Ni2In-type CaH2 (P63/mmc), started as Cmcm by r2SCAN -> energy relative to the Pnma structure 60.92 meV/atom